DFT results

## HfTiN2 in C2/m, (010) surface, 4.6 Å film
PET-MAD-S 1.6 (machine-learned potential) results
surface formation energy: 3.17 J m⁻²

## ThCr2Si2-type YIr2Si2, Ge at the Si position (GeSi), on 1 of 10 sublattice sites
r²SCAN results
density of electronic states g(E) within roughly 0.4 eV on either side of the Fermi level: 0.294 states/eV per atom

## HfZrN2 in P-6m2, (11-20) surface, 7.9 Å film
MACE-MPA-0 (machine-learned potential) results
surface formation energy: 2.18 J m⁻²

## Zn6S4SeTe in P3m1
GGA-PBEsol results
unit-cell parameter a: 3.907 Å
c-axis lattice parameter: 19.19 Å

## In2PSb in R-3m
GGA-PBEsol results
unit-cell parameter a: 3.940 Å
c-axis lattice parameter: 21.27 Å

## γ-TiCu in P4/nmm, (001) surface, 11.8 Å thin film
EAM (force field) results
surface formation energy: 1.81 J m⁻²

## MgZn3O4 in Amm2
GGA-PBEsol results
remark: doubtful
mean clamped-ion dielectric constant: 4.212
directionally averaged long-wavelength refractive index: 2.052

## Zr2TiPtSi4 in Pm, neutral Si vacancy (next to 2 Pt, 2 Si, 2 Ti and 3 Zr), 32-atom cell, from the pure elements
r²SCAN results
E_form: 0.64 eV

## La2FeAlO6 in R-3, (11-20) surface, 8.3 Å film
GGA-PBE results
remark: not the ground state
mean nearest-neighbour distance: 1.992 Å
height difference between the highest and lowest nuclei in the film: 7.525 Å
minimum nearest-neighbour distance: 1.827 Å

## W2GeSi3 in Amm2, (010) surface, 9.1 Å film
GGA-PBE results
remark: doubtful: it includes the strain energy of another functional's geometry
surface formation energy: 2.09 J m⁻²

## CdZnSe2 in R3m
GGA-PBE results
E_form: -0.65 eV/atom

## MgCdZnO3 in Cm, neutral Cd vacancy defect (VCd) (site 2 of 2), supercell size: 36 atoms, reference: pure elements
GGA-PBE results
E_form: 4.56 eV

## Ru2Al3 in I4/mmm, (001) surface, 21.5 Å thin film
GGA-PBE results
remark: doubtful
density of electronic states g(E) within roughly 0.2 eV on either side of the Fermi level: 0.240 states/eV per atom

## PtGe2 in Pnnm, (010) surface, 15.5 Å film
GGA-PBEsol results
E_vac − EF: 4.62 eV

## FeCoMn2 in F-43m
r²SCAN+rVV10 results
net spin moment: 3.01 μB/atom

## InCu3O2 in R-3m
WC results
GH: 7.92 GPa
isotropic Young's modulus in the Voigt–Reuss–Hill (VRH) scheme: 22.86 GPa
C11: 85.86 GPa
C12: 49.63 GPa
C13: 58.67 GPa
C33: 94.60 GPa

## BaSrBi6 in P4/mmm
MACE-MPA-0 (machine-learned potential) results
mean atomic volume: 33.7 Å³ per atom

## gamma′-TiNi3, (111) surface, 6.2 Å thin film
r²SCAN+rVV10 results
density of electronic states g(E) within roughly 0.2 eV on either side of the Fermi level: 0.925 states/eV per atom

## IrCoGeSi, (100) surface slab, about 14 Å thick, orientation given in the ordered crystal's axes, with tantalum in place of the outermost germanium
r²SCAN results
E_vac − EF: 4.10 eV

## MgGe3O4, free-standing 2D crystal
r²SCAN results
remark: doubtful
valence band maximum below the vacuum level: 5.67 eV

## SrLiAl in P63/mmc
GGA-PBEsol results
calculated density: 2.434 g/cm3
mean nearest-neighbour distance: 3.045 Å
unit-cell parameter a: 5.074 Å
c-axis lattice parameter: 14.88 Å
average nearest-neighbor distance around Al (CN = 3): 2.887 Å

## rutile HfO2 in P42/mnm
GGA-PBE results
calculated E_gap: 4.02 eV
experimental value: HfO2 (phase not stated): band gap = 6.0 eV

## Hf2SnGeO8 in Immm, neutral O vacancy defect (VO) (next to 1 Ge, 1 Hf and 1 Sn), 36-atom supercell
r²SCAN results
average nearest-neighbor outward relaxation at the defect site: 0.002 Å
maximum host-atom displacement: 0.624 Å

## HfZrS3Te in P3m1, Nb at the Hf position (NbHf), on 1 of 4 sublattice sites
PBE+D3(BJ) results
remark: doubtful
density of electronic states g(E) within roughly 0.4 eV on either side of the Fermi level: 0.332 states/eV per atom